Simulation summary

formula, space group, theory, result
monoclinic PdAg8Au3, "P2/m, monoclinic", DFT (r2SCAN), partial DOS of Pd 4d states at EF per eV and Pd atom 0.24; partial DOS of Ag 4d states at EF per eV and Ag atom 0.040; partial DOS of Au 5d states at EF per eV and Au atom 0.064
rhombohedral ZnScTe, "R-3m, rhombohedral", r²SCAN+rVV10, partial DOS of Zn 3d states at EF per eV and Zn atom 0.010; partial DOS of Sc 3d states at EF per eV and Sc atom 0.55; partial DOS of Te 5s states at EF per eV and Te atom 0.002; partial DOS of Te 5p states at EF per eV and Te atom 0.032
tetragonal Ca2CoCu3Ge4, "P-4m2, tetragonal", DFT (r2SCAN), partial DOS of Ca 3d states at EF per eV and Ca atom 0.28; partial DOS of Co 3d states at EF per eV and Co atom 0.84; partial DOS of Cu 3d states at EF per eV and Cu atom 0.10; partial DOS of Ge 4s states at EF per eV and Ge atom 0.044; partial DOS of Ge 4p states at EF per eV and Ge atom 0.36
rhombohedral Hf3SbS8, "R-3m, rhombohedral", r²SCAN+rVV10, partial DOS of Hf 5d states at EF per eV and Hf atom 0.15; partial DOS of Sb 5s states at EF per eV and Sb atom 0.38; partial DOS of Sb 5p states at EF per eV and Sb atom 0.027; partial DOS of S 3p states at EF per eV and S atom 0.10
MoFeNi6, P4/mmm, DFT (r2SCAN), partial DOS of Mo 4d states at EF per eV and Mo atom 1.54; partial DOS of Fe 3d states at EF per eV and Fe atom 0.39; partial DOS of Ni 3d states at EF per eV and Ni atom 0.54
4H hexagonal perovskite BaCrO3, -, r²SCAN+U, partial DOS of Ba 5d states at EF per eV and Ba atom 0.11; partial DOS of Cr 3d states at EF per eV and Cr atom 1.54; partial DOS of O 2p states at EF per eV and O atom 0.42
CaAg2Sn2, I4/mmm, DFT (r2SCAN), partial DOS of Ca 3d states at EF per eV and Ca atom 0.27; partial DOS of Ag 4d states at EF per eV and Ag atom 0.077; partial DOS of Sn 5s states at EF per eV and Sn atom 0.041; partial DOS of Sn 5p states at EF per eV and Sn atom 0.52
rhombohedral Sc3Te4, "R3m, rhombohedral", r²SCAN+rVV10, partial DOS of Sc 3d states at EF per eV and Sc atom 0.67; partial DOS of Te 5s states at EF per eV and Te atom 0.003; partial DOS of Te 5p states at EF per eV and Te atom 0.059
orthorhombic Y6Ni2Ge, "Immm, orthorhombic", DFT (r2SCAN), partial DOS of Y 4d states at EF per eV and Y atom 0.95; partial DOS of Ni 3d states at EF per eV and Ni atom 0.54; partial DOS of Ge 4s states at EF per eV and Ge atom 0.030; partial DOS of Ge 4p states at EF per eV and Ge atom 0.28
YAg2SnSe4, P2/m, DFT (r2SCAN), partial DOS of Ag 4d states at EF per eV and Ag atom 0.043; partial DOS of Y 4d states at EF per eV and Y atom 0.11; partial DOS of Sn 5s states at EF per eV and Sn atom 0.30; partial DOS of Sn 5p states at EF per eV and Sn atom 0.054; partial DOS of Se 4p states at EF per eV and Se atom 0.16
triclinic TaMo4S10, "P1, triclinic", r²SCAN+rVV10, partial DOS of Ta 5d states at EF per eV and Ta atom 0.48; partial DOS of Mo 4d states at EF per eV and Mo atom 0.47; partial DOS of S 3p states at EF per eV and S atom 0.096
Fe6AlSi, Cmmm, DFT (r2SCAN), partial DOS of Fe 3d states at EF per eV and Fe atom 0.38; partial DOS of Al 3p states at EF per eV and Al atom 0.22; partial DOS of Si 3p states at EF per eV and Si atom 0.39
CaNi4As3, P4/mmm, DFT (r2SCAN), partial DOS of Ca 3d states at EF per eV and Ca atom 0.36; partial DOS of Ni 3d states at EF per eV and Ni atom 0.88; partial DOS of As 4s states at EF per eV and As atom 0.044; partial DOS of As 4p states at EF per eV and As atom 0.44
tetragonal NdCr2Si2, "I4/mmm, tetragonal", DFT (r2SCAN), partial DOS of Nd 5d states at EF per eV and Nd atom 0.44; partial DOS of Cr 3d states at EF per eV and Cr atom 0.52; partial DOS of Si 3p states at EF per eV and Si atom 0.22
hexagonal La5Sn3Se, "P63/mcm, hexagonal", DFT (r2SCAN), partial DOS of La 5d states at EF per eV and La atom 0.69; partial DOS of La 4f states at EF per eV and La atom 0.050; partial DOS of Sn 5s states at EF per eV and Sn atom 0.006; partial DOS of Sn 5p states at EF per eV and Sn atom 0.087; partial DOS of Se 4p states at EF per eV and Se atom 0.031
monoclinic Sr2Co2Ge2N, "C2/m, monoclinic", DFT (r2SCAN), partial DOS of Sr 4d states at EF per eV and Sr atom 0.25; partial DOS of Co 3d states at EF per eV and Co atom 0.89; partial DOS of Ge 4s states at EF per eV and Ge atom 0.021; partial DOS of Ge 4p states at EF per eV and Ge atom 0.37; partial DOS of N 2p states at EF per eV and N atom 0.29